Simulation summary

individual C atom on an uncovered MgO(100) substrate by r2SCAN+rVV10 => d_min(adatom–O) at the lowest-energy adsorption site 1.41 Å, had at the global-minimum site (zero at the clean surface's outermost atom) 1.28 Å, Bader charge at the preferred adsorption site -0.30 e, absolute Hirshfeld spin moment of the adatom at its most stable site 1.25 Bohr magnetons